We ran DD-PBE0 on HSE06 geometries on the (Ta_{Hf} + Si_{Hf}) complex in baddeleyite-type hafnium oxide (charge 0, spin 1/2, about C1 symmetry, nucleus: Ta with 7 O at 1.97 to 2.24 Å, part of the defect, 4.0 Å from the atom with the most spin) and found that its net spin on the atom (in its Voronoi cell) is 0.014 electrons.

We ran LAK on r2SCAN geometries on an In atom (with a share of the trapped electrons; neighbours O at 2.04, 2.10 and 2.30 Å; nearest metal Zn at 2.73 Å; 1.82 Å from the defect) at an O vacancy holding one H (charge -1; as H on metal; the missing O was bonded to 1 In and 2 Zn; nearest metals Zn at 1.6 Å, Zn at 1.8 Å, In at 1.8 Å, In at 2.8 Å and Zn at 2.8 Å) in a-InGaZnO (In:Ga:Zn = 1:1:4) (remark: such values missed their lab check, which had only other elements; a learned potential made the glass; metals trap two of the electrons, and in HSE06 such forms are almost never as stable as charge +1) and found that its quadrupole coupling C_Q of ¹¹⁵In is 315 MHz and its field-gradient asymmetry η is 0.85.

When interstitial hydrogen in amorphous indium tungsten oxide (In:W = 5:1) is calculated with HSE06 (remark: a learned potential made the glass; not checked against measurements; leaves out levels buried in the valence band), the standard deviation over sites of the filled Kohn-Sham defect level (charge -1, as a hydroxyl beside two trapped electrons) is 0.24 eV.

We ran r²SCAN on the point defect Al_{i} in rhombohedral ZnInGaO4 (indium gallium zinc oxide) (space group R3m) (ordered model, charge +3) and found that its on-site force constant of Al (softest direction) is 12.2 eV/Å², its on-site force constant of Al (intermediate direction) is 20.0 eV/Å² and its on-site force constant of Al (stiffest direction) is 32.1 eV/Å².

We ran r²SCAN on a Zn atom (bonded to 4 O; 3.61 Å from the defect) (the higher in shift of 2 such) at an O vacancy (charge 0; the missing O was bonded to 1 In and 3 Zn; nearest metals Zn at 1.9 Å, In at 2.2 Å, Zn at 2.3 Å, Zn at 2.3 Å and In at 3.3 Å) in amorphous In-Zn oxide (In:Zn = 2:1) (remark: not checked against measurements; a learned potential made the glass; includes a lasting rearrangement of the glass; with the core hole its sign may differ) and found that its initial-state Zn 1s binding-energy shift (relative to its element's mean in the defect-free film) is 0.09 eV and its initial-state Zn 1s binding-energy shift (relative to the same atom without the defect) is -0.06 eV.

When a Ge dangling bond (backed by three O) with Al in place of the Ge near the interface of GeO2 on Ge(001) (3.6 Å into the amorphous GeO2 from interface 2) is calculated with HSE06 (remark: one site in one model), the net spin moment (charge state 0) is 0.00 μB, the length of the Al atom's shortest bond, to O (charge state 0) is 1.694 Å and the intrinsic atomic orbital (IAO) charge of the Al atom (charge state 0) is 1.38 e.

We ran rev-vdW-DF2 on Zr(CH3)2Cp adsorbed on Al-terminated D023-ZrAl3(110) and found that its net Bader charge on the adsorbate is -0.54 e, its work function change on adsorption (one adsorbate per 1.47 nm²) is -0.52 eV and its highest harmonic wavenumber of the adsorbate is 3157 cm-1.

We ran B3LYP-D4/C-PCM on the second transition state in the aqueous cleavage of the Ti-O bond of Ti(OSiH3)2(OH)-OSiH3 (a cluster model of a silicate of Ti) by HF2⁻ (3 further explicit waters, etchant at 1 mol/L, a path on which the metal first binds the new group; at this point: Ti-F forms) and found that its Ti-O distance (bond to the leaving group) is 1.809 Å, its magnitude of the imaginary frequency is 59 cm-1, its Ti-F distance (forming bond) is 2.906 Å and its angle between the forming bond and the bond to the leaving group is 171 degrees.

We ran PBEsol ΔSCF on r2SCAN+rVV10 geometries on a C atom (bonded to 2 H, C and I) of intact adsorbed EtI on clean W(110) (coverage 0.88 per nm²) (remark: not checked against measurements; at best metastable, as a reacted form is lower) and found that its core-level C 1s binding-energy shift (relative to C bonded to 2 H, C and I in gaseous EtI, after adding the adsorbate-free surface's work function) is -2.70 eV.

When the (Mg_{Zn} + Al_{Zn}) complex in wurtzite zinc oxide (charge +1, Cs symmetry, local vibrational mode: the 2nd highest of 9) is calculated with r²SCAN (remark: its lab check passed, but had no case like this), the harmonic wavenumber is 695 cm-1.

We ran one-shot HSE06 on r2SCAN+rVV10 orbitals and geometries on a free-standing Hf0.5Zr0.5O2 slab (parent phase: tetragonal P42/nmc, orientation: (100), cation layers: 8) (indexed on a 3.6 × 3.6 × 5.2 Å cell, Hf and Zr in alternate planes, bare) (remark: not checked against measurements; it may have no barrier to the lower form; only metastable) and found that its surface energy (mean of both faces) is 1.54 J/m² and its energy relative to the bulk monoclinic (P21/c) phase is 572.2 meV per cation.

We ran r2SCAN-D4/SMD//B3LYP-D4 on H3O⁺-mediated Ge–Si bond hydrolysis in Ge(OH)3–SiH3 (SiGe cluster model) in aqueous solution (3 further explicit waters, etchant at 1 mol/L, dissociative path) (remark: this method missed its lab check; probably too high, as the hydronium must stay beside the bond) and found that its Gibbs energy of the reactant complex relative to the separated reactants (25 °C) is 12.5 kJ/mol, its Gibbs energy of the first transition state relative to the separated reactants (Ge-Si breaks and H transfer, 25 °C) is 208.5 kJ/mol, its Gibbs energy of the intermediate relative to the separated reactants (with the bond broken and nothing in its place, 25 °C) is 156.1 kJ/mol and its Gibbs energy of the product complex relative to the separated reactants (25 °C) is 21.0 kJ/mol.

We ran rev-vdW-DF2 on an ordered monolayer of the thiol C11H25NS (R-SH → RS* + ½ H2, R = 11-aminoundecyl) on bare Ni(111) (3.85 molecules per nm², 1 per cell) (remark: this kind of calculation missed its lab check; such changes were mostly too negative) and found that its change in work function on coating is -2.41 eV.

We ran PBEsol + non-self-consistent spin-orbit coupling on rescaled r2SCAN geometries on a free-standing 3.02 nm thick (0001) film of hexagonal MoP (molybdenum phosphide) (space group P-6m2) (19 atomic layers, both faces Mo-terminated, with 5.5 F atoms/nm² adsorbed in an ordered layer on the top face) and found that its density of states at the Fermi level (per atom of the conductor) is 0.567 states/(eV atom).

We ran r²SCAN on P on Si's site with added H near the interface of nitrided SiO2 on the polar faces of 4H-SiC (5.8 Å into the 4H-SiC from interface 1, the Si face, (0001), of 4H-SiC against nitrided SiO2) (remark: one site in one model; not checked against measurements) and found that its passivation reaction energy (negative if exothermic) exchanging atoms with H2 molecules (Fermi level at mid-gap of 4H-SiC) is 2.03 eV.

We ran r²SCAN on interstitial H in amorphous Ga-Sn-Zn oxide (Ga:Sn:Zn = 1:2:4) (mean over sites, Fermi level at the conduction band minimum, against ½H2) (remark: a learned potential made the glass; not checked against measurements) and found that its formation energy (charge +1) is -0.94 eV, its formation energy (charge -1) is 0.21 eV and its formation energy (charge -1, counting only the hydride at -1) is 1.19 eV.